compound, system, method, remark, ΔE_ZPE of the reaction [eV]
clean (101) facet of anatase TiO2, "reaction SiCl3* → SiCl2* + Cl* (further dissociation; following Si2Cl6 → SiCl3* + SiCl3*; the grafted Si is bonded to one O of the surface; SiCl3 = trichlorosilyl), cell cross-section 1.16 nm² parallel to the surface", r²SCAN+rVV10, other bonds change too; the initial surface has a lower form, 0.05